{"compound": "amorphous InGaZnO4 (cooled at 3 K/ps)", "system": "O atom (bonded to 2 In, 1 Ga and 1 Zn at 1.86 to 2.30 Å), defect-free, quenched sample 7", "method": "DFT (r2SCAN)", "remark": "such values missed their lab check; a learned potential made the glass", "quadrupole coupling C_Q of ¹⁷O [MHz]": -2.12, "field-gradient asymmetry η": 0.85}